Crystal	Symmetry	Case	Functional	Remark	top zone-centre optical mode [cm⁻¹]
Zr2TiSSe5	Cm	at 0.5 GPa	rVV10	without LO-TO splitting	299
Ru4Ni2AlIn5	I4/mmm	-	r²SCAN	without LO-TO splitting	264
Sc2AlN3	C2/c	-	PBEsol	without LO-TO splitting	681
ZrAl3	Pm-3m	at 12 GPa	HISS	without LO-TO splitting	389